We ran r²SCAN on HSE06 geometries on a platinum-on-zinc substitution in wurtzite ZnO (P63mc) (charge +1, spin 1/2, about Cs symmetry, nucleus: Zn with 4 O at 1.96 to 2.01 Å, 3.05 Å from the atom with the most spin, mean of 2 alike) (remark: the isotropic part lacks core polarization) and found that its isotropic part of the zinc-67 hyperfine coupling is -7.95 MHz and its axial hyperfine parameter b(⁶⁷Zn) (where A∥ = a + 2b) is -0.88 MHz.